DFT results

formula & space group & functional & result \\
\hline
Y6Ir5Zn & Immm & r2SCAN & average Bader charge of Y 1.67 e; average Bader charge of Ir -1.86 e; average Bader charge of Zn -0.69 e \\
Ca$_2$Ge$_3$Pd$_4$Si & P-4m2, tetragonal & r2SCAN & average Bader charge of Ca 1.44 e; average Bader charge of Pd -0.79 e; average Bader charge of Ge 0.01 e; average Bader charge of Si 0.28 e \\
O$_4$OsRb$_4$ & I4/m, tetragonal & r2SCAN & average Bader charge of Rb 0.82 e; average Bader charge of Os 1.52 e; average Bader charge of O -1.20 e \\
Cu$_5$La$_2$Pd$_5$ & Pmmm, orthorhombic & r2SCAN & average Bader charge of La 1.60 e; average Bader charge of Pd -0.56 e; average Bader charge of Cu -0.08 e \\
Rh$_3$YZn$_2$ & P6/mmm, hexagonal & r2SCAN & average Bader charge of Y 1.84 e; average Bader charge of Rh -0.72 e; average Bader charge of Zn 0.17 e \\
Cs2ZrMo3O12 & C2/c & r2SCAN & average Bader charge of Cs 0.92 e; average Bader charge of Zr 2.76 e; average Bader charge of Mo 2.72 e; average Bader charge of O -1.06 e \\
Ru$_7$Sc$_4$Si$_6$ & Im-3m, cubic & r2SCAN & average Bader charge of Sc 1.62 e; average Bader charge of Ru -0.81 e; average Bader charge of Si -0.14 e \\
Ga$_9$Ni$_2$Sr$_3$ & Immm, orthorhombic & r2SCAN & average Bader charge of Sr 1.32 e; average Bader charge of Ni -0.49 e; average Bader charge of Ga -0.33 e \\
ordered Mg$_{1.5}$Zn$_{3.5}$Ag & R-3m, rhombohedral & r2SCAN & average Bader charge of Mg 1.55 e; average Bader charge of Ag -0.74 e; average Bader charge of Zn -0.46 e \\
cubic Laves phase YbFe2 & Fd-3m & r2SCAN & average Bader charge of Yb 1.16 e; average Bader charge of Fe -0.58 e \\
Nb$_3$S$_6$Ti & P6$_3$22, hexagonal & r2SCAN & average Bader charge of Ti 1.65 e; average Bader charge of Nb 1.52 e; average Bader charge of S -1.04 e \\
As$_4$Ni$_3$PdTiZr$_2$ & Pm, monoclinic & r2SCAN & average Bader charge of Zr 1.63 e; average Bader charge of Ti 1.43 e; average Bader charge of Ni -0.18 e; average Bader charge of Pd -0.60 e; average Bader charge of As -0.89 e \\
Mn$_2$Yb & Ama2, orthorhombic & r2SCAN & average Bader charge of Yb 1.16 e; average Bader charge of Mn -0.58 e \\
HfIr$_2$LaSc & I-4m2, tetragonal & r2SCAN & average Bader charge of La 1.51 e; average Bader charge of Sc 1.47 e; average Bader charge of Hf 1.37 e; average Bader charge of Ir -2.18 e \\
PuOsB2 & Pnma & r2SCAN & average Bader charge of Pu 1.39 e; average Bader charge of Os -0.42 e; average Bader charge of B -0.49 e \\
C20H22O6 & C2 & r2SCAN+rVV10 & average Bader charge of C 0.22 e; average Bader charge of H 0.11 e; average Bader charge of O -1.13 e \\